First-principles data

[PBEsol+SOC] tetragonal Fe2NiAl3 intermetallic (space group P4/mmm): DOS within ~0.2 eV of E_F = 0.779 states/eV per atom, maximum local spin moment = 0.467 μB, magnitude of the largest atomic orbital magnetic moment = 0.031 μB
[BEEF-vdW] UCo2Ni2Pb (space group Imm2) (remark: doubtful: the average over energy may be far from the value at the Fermi level itself, and can even change the other way): DOS within ~0.2 eV of E_F = 1.382 states/eV per atom
[DFT-HSE06] CuIn2Bi (space group R3m), at 6 GPa: DOS within ~0.2 eV of E_F = 0.344 states/eV per atom, average Fermi velocity = 11.10 10⁵ m/s
[DSH] zincblende MgSe: calculated electronic band gap = 4.5 eV [expt.: band gap 4.05 eV (zinc blende, 300 K)]
[DFT-PBEsol] LuMn6Se8 (space group Fm-3m), +1% uniaxial strain along [111] (remark: not the ground state): DOS within ~0.4 eV of E_F = 0.894 states/eV per atom, spin polarisation near the Fermi level = -63.93 %, maximum local spin moment = 3.924 μB, total energy per atom referenced to zero strain = 0.163 meV per atom, uniaxial stress σ (positive in tension) = 0.221 GPa
[DFT-r2SCAN] monoclinic Ru3Ni7 intermetallic (space group C2/m), constrained to the Fe3Ni7 lattice (remark: doubtful: a control may not isolate what it is meant to, or may not be quite as described): average distance from each atom to its closest neighbor = 2.458 Å, average distance from the Ru site to its 12 nearest neighbors = 2.493 Å
[DFT-PBEsol] TiAg6Al (space group Pmm2): volume per atom = 16 Å³/atom
[mBEEF] Sr3Pb3N2Bi2 (space group P-3m1): volume per atom = 28 Å³/atom